First-principles data

Sc6MnGa5 (Immm, #71); r2SCAN; log-log slope of magnetic moment versus volume: 0.72; bulk modulus (K): 79.0 GPa
rutile RhO2; r2SCAN; log-log slope of magnetic moment versus volume: 1.46; bulk modulus (K): 257 GPa